Simulation summary

r²SCAN+U run on CuFeO₆Pb₂Sr₂ (space group Pnc2) finished: electric field gradient Vzz at Cu = -10.8 ×10²¹ V/m², EFG asymmetry parameter η at the Cu site = 0.13, absolute value of the nuclear quadrupole coupling constant of copper = 57.2 MHz, highest Cu NQR frequency = 28.7 MHz, electric field gradient Vzz at Fe = 10.4 ×10²¹ V/m², EFG asymmetry parameter η at the Fe site = 0.07
r2SCAN run on TiW2Ru5B2 (space group P4/mbm) finished: electric field gradient Vzz at B = -0.27 ×10²¹ V/m², EFG asymmetry parameter η at the B site = 0.41, absolute value of the nuclear quadrupole coupling constant of boron = 0.264 MHz, highest B NQR frequency = 0.136 MHz
r²SCAN+rVV10 run on C₁₃H₁₄BrNO₃S (space group P1̄) finished: electric field gradient Vzz at N = 2.78 ×10²¹ V/m², EFG asymmetry parameter η at the N site = 0.27, absolute value of the nuclear quadrupole coupling constant of nitrogen = 1.37 MHz, highest N NQR frequency = 1.12 MHz, electric field gradient Vzz at S = -1.11 ×10²¹ V/m², EFG asymmetry parameter η at the S site = 0.57
r²SCAN+rVV10 run on AgAsCl₆Tl₂ (space group I4/m) finished: electric field gradient Vzz at Tl = -5.61 ×10²¹ V/m², EFG asymmetry parameter η at the Tl site = 0.00, electric field gradient Vzz at Ag = 2.15 ×10²¹ V/m², EFG asymmetry parameter η at the Ag site = 0.00, electric field gradient Vzz at As = -0.25 ×10²¹ V/m², EFG asymmetry parameter η at the As site = 0.01
r²SCAN+rVV10 run on AgBr₆Fr₂Lu (space group Fm3̄m) finished: electric field gradient Vzz at Fr = 0.00 ×10²¹ V/m², electric field gradient Vzz at Ag = 0.00 ×10²¹ V/m², electric field gradient Vzz at Lu = 0.00 ×10²¹ V/m², electric field gradient Vzz at Br = 15.5 ×10²¹ V/m², EFG asymmetry parameter η at the Br site = 0.00, absolute value of the nuclear quadrupole coupling constant of bromine = 116 MHz
r2SCAN run on Sc2FeGa8 (space group P4/mmm) finished: electric field gradient Vzz at Sc = -0.33 ×10²¹ V/m², EFG asymmetry parameter η at the Sc site = 0.00, absolute value of the nuclear quadrupole coupling constant of scandium = 1.74 MHz, highest Sc NQR frequency = 0.373 MHz, electric field gradient Vzz at Fe = 2.09 ×10²¹ V/m², EFG asymmetry parameter η at the Fe site = 0.00
r²SCAN+rVV10 run on Cs₆F₅H (space group C2/m) finished: electric field gradient Vzz at H = 0.00 ×10²¹ V/m²
r2SCAN run on AlGa₂Hf₂ (space group C2/m) finished: electric field gradient Vzz at Al = 1.61 ×10²¹ V/m², EFG asymmetry parameter η at the Al site = 0.36, absolute value of the nuclear quadrupole coupling constant of aluminum = 5.69 MHz, highest Al NQR frequency = 1.67 MHz
r²SCAN+U+rVV10 run on I₈Mg₃Mn (space group R3̄m) finished: electric field gradient Vzz at Mg = -0.008 ×10²¹ V/m², EFG asymmetry parameter η at the Mg site = 0.67, absolute value of the nuclear quadrupole coupling constant of magnesium = 0.039 MHz, highest Mg NQR frequency = 0.011 MHz, electric field gradient Vzz at Mn = -0.027 ×10²¹ V/m², EFG asymmetry parameter η at the Mn site = 0.34
r2SCAN run on AlHo₂Ni₂ (space group Immm) finished: electric field gradient Vzz at Ni = 5.05 ×10²¹ V/m², EFG asymmetry parameter η at the Ni site = 0.06, absolute value of the nuclear quadrupole coupling constant of nickel = 19.8 MHz, highest Ni NQR frequency = 9.89 MHz, electric field gradient Vzz at Al = 2.03 ×10²¹ V/m², EFG asymmetry parameter η at the Al site = 0.61
r2SCAN run on Zr5MnFe4 (space group P4/mmm) finished: electric field gradient Vzz at Mn = -1.26 ×10²¹ V/m², EFG asymmetry parameter η at the Mn site = 0.17, absolute value of the nuclear quadrupole coupling constant of manganese = 10.1 MHz, highest Mn NQR frequency = 3.00 MHz
r²SCAN+rVV10 run on AsTe₃ (space group R3̄m) finished: electric field gradient Vzz at As = -0.88 ×10²¹ V/m², EFG asymmetry parameter η at the As site = 0.01, absolute value of the nuclear quadrupole coupling constant of arsenic = 6.62 MHz, highest As NQR frequency = 3.31 MHz
r2SCAN run on Co₂NiSc₃Sn₃ (space group P6̄2m) finished: electric field gradient Vzz at Sc = 1.80 ×10²¹ V/m², EFG asymmetry parameter η at the Sc site = 0.18, absolute value of the nuclear quadrupole coupling constant of scandium = 9.57 MHz, highest Sc NQR frequency = 2.04 MHz, electric field gradient Vzz at Co = 8.34 ×10²¹ V/m², EFG asymmetry parameter η at the Co site = 0.00
r²SCAN+U run on fredrikssonite (BMg₂MnO₅) finished: electric field gradient Vzz at Mn = 5.44 ×10²¹ V/m², EFG asymmetry parameter η at the Mn site = 0.93, absolute value of the nuclear quadrupole coupling constant of manganese = 43.4 MHz, highest Mn NQR frequency = 11.6 MHz, electric field gradient Vzz at B = 2.78 ×10²¹ V/m², EFG asymmetry parameter η at the B site = 0.03
r2SCAN run on AlBa₂CaSn₂ (space group Ibam) finished: electric field gradient Vzz at Sn = -15.3 ×10²¹ V/m², EFG asymmetry parameter η at the Sn site = 0.52
r²SCAN+U+rVV10 run on Cl₁₂MnSn₅ (space group C2/m) finished: electric field gradient Vzz at Mn = 1.41 ×10²¹ V/m², EFG asymmetry parameter η at the Mn site = 0.10, absolute value of the nuclear quadrupole coupling constant of manganese = 11.3 MHz, highest Mn NQR frequency = 3.37 MHz
r²SCAN+U run on Cr₂NiO₈Sr (space group R3̄) finished: electric field gradient Vzz at Sr = -0.123 ×10²¹ V/m², EFG asymmetry parameter η at the Sr site = 0.00, absolute value of the nuclear quadrupole coupling constant of strontium = 0.910 MHz, highest Sr NQR frequency = 0.152 MHz, electric field gradient Vzz at Ni = 0.069 ×10²¹ V/m², EFG asymmetry parameter η at the Ni site = 0.00
r2SCAN run on Ag₂BiPd₈ (space group C2/m) finished: electric field gradient Vzz at Ag = -0.61 ×10²¹ V/m², EFG asymmetry parameter η at the Ag site = 0.31, electric field gradient Vzz at Bi = 9.28 ×10²¹ V/m², EFG asymmetry parameter η at the Bi site = 0.50, absolute value of the nuclear quadrupole coupling constant of bismuth = 94.7 MHz, highest Bi NQR frequency = 15.5 MHz
r2SCAN run on MgTe6O13 (space group R-3) finished: electric field gradient Vzz at Mg = 0.136 ×10²¹ V/m², EFG asymmetry parameter η at the Mg site = 0.00, absolute value of the nuclear quadrupole coupling constant of magnesium = 0.654 MHz, highest Mg NQR frequency = 0.196 MHz
r2SCAN run on AgZn4In (space group F-43m) finished: electric field gradient Vzz at Ag = 0.00 ×10²¹ V/m², electric field gradient Vzz at Zn = -3.54 ×10²¹ V/m², EFG asymmetry parameter η at the Zn site = 0.00, absolute value of the nuclear quadrupole coupling constant of zinc = 10.4 MHz, highest Zn NQR frequency = 3.13 MHz, electric field gradient Vzz at In = 0.00 ×10²¹ V/m²
r2SCAN run on Sc2RuGaC (space group P4/mmm) finished: electric field gradient Vzz at Sc = -7.88 ×10²¹ V/m², EFG asymmetry parameter η at the Sc site = 0.55, absolute value of the nuclear quadrupole coupling constant of scandium = 41.9 MHz, highest Sc NQR frequency = 8.70 MHz, electric field gradient Vzz at Ru = -21.3 ×10²¹ V/m², EFG asymmetry parameter η at the Ru site = 0.00
r2SCAN run on Ti₄Zr₃ (space group P6₃/m) finished: electric field gradient Vzz at Zr = 5.35 ×10²¹ V/m², EFG asymmetry parameter η at the Zr site = 0.59, absolute value of the nuclear quadrupole coupling constant of zirconium = 22.8 MHz, highest Zr NQR frequency = 6.45 MHz
r2SCAN run on CKO (space group I4/mmm) finished: electric field gradient Vzz at O = 16.4 ×10²¹ V/m², EFG asymmetry parameter η at the O site = 0.00, absolute value of the nuclear quadrupole coupling constant of oxygen = 10.1 MHz, highest O NQR frequency = 3.04 MHz
r2SCAN run on PTiV₂ (space group Cmcm) finished: electric field gradient Vzz at Ti = -1.65 ×10²¹ V/m², EFG asymmetry parameter η at the Ti site = 0.23, absolute value of the nuclear quadrupole coupling constant of titanium = 9.86 MHz, highest Ti NQR frequency = 2.10 MHz, electric field gradient Vzz at V = -2.71 ×10²¹ V/m², EFG asymmetry parameter η at the V site = 0.77
r2SCAN run on Cs₃HO₈Se₂ (space group C2/c) finished: electric field gradient Vzz at H = -0.34 ×10²¹ V/m², EFG asymmetry parameter η at the H site = 0.75, absolute value of the nuclear quadrupole coupling constant of hydrogen = 0.023 MHz, highest H NQR frequency = 0.022 MHz, electric field gradient Vzz at Se = 7.11 ×10²¹ V/m², EFG asymmetry parameter η at the Se site = 0.08
r²SCAN+rVV10 run on PSSb₂Sr₆ (space group P2₁/c) finished: electric field gradient Vzz at Sb = -6.56 ×10²¹ V/m², EFG asymmetry parameter η at the Sb site = 0.55, absolute value of the nuclear quadrupole coupling constant of antimony = 86.2 MHz, highest Sb NQR frequency = 24.6 MHz, electric field gradient Vzz at P = -2.26 ×10²¹ V/m², EFG asymmetry parameter η at the P site = 0.87
r²SCAN+rVV10 run on C₁₀H₂₂Cl₄N₂Pt (space group P2₁/c) finished: electric field gradient Vzz at N = -1.47 ×10²¹ V/m², EFG asymmetry parameter η at the N site = 0.70, absolute value of the nuclear quadrupole coupling constant of nitrogen = 0.728 MHz, highest N NQR frequency = 0.673 MHz
r2SCAN run on CsAu3Si (space group C2/m) finished: electric field gradient Vzz at Cs = -11.9 ×10²¹ V/m², EFG asymmetry parameter η at the Cs site = 0.12, absolute value of the nuclear quadrupole coupling constant of cesium = 0.987 MHz, highest Cs NQR frequency = 0.211 MHz, electric field gradient Vzz at Si = 2.89 ×10²¹ V/m², EFG asymmetry parameter η at the Si site = 0.48
r²SCAN+U run on Cr₂O₆Re (space group P4₂/mnm) finished: electric field gradient Vzz at Cr = 1.77 ×10²¹ V/m², EFG asymmetry parameter η at the Cr site = 0.64, absolute value of the nuclear quadrupole coupling constant of chromium = 6.41 MHz, highest Cr NQR frequency = 3.42 MHz, electric field gradient Vzz at Re = -19.5 ×10²¹ V/m², EFG asymmetry parameter η at the Re site = 0.55
r²SCAN+U+rVV10 run on H₂Mg₄NiO₆ (space group P3̄m1) finished: electric field gradient Vzz at Ni = 0.072 ×10²¹ V/m², EFG asymmetry parameter η at the Ni site = 0.00, absolute value of the nuclear quadrupole coupling constant of nickel = 0.283 MHz, highest Ni NQR frequency = 0.142 MHz, electric field gradient Vzz at H = 4.62 ×10²¹ V/m², EFG asymmetry parameter η at the H site = 0.00
r²SCAN+U run on FrO₄Pu (space group P4/mmm) finished: electric field gradient Vzz at Fr = -1.78 ×10²¹ V/m², EFG asymmetry parameter η at the Fr site = 0.00
r²SCAN+rVV10 run on Ba₂NSnSr (space group P4/mmm) finished: electric field gradient Vzz at Ba = -23.3 ×10²¹ V/m², EFG asymmetry parameter η at the Ba site = 0.26, absolute value of the nuclear quadrupole coupling constant of barium = 133 MHz, highest Ba NQR frequency = 67.3 MHz, electric field gradient Vzz at Sr = -17.3 ×10²¹ V/m², EFG asymmetry parameter η at the Sr site = 0.13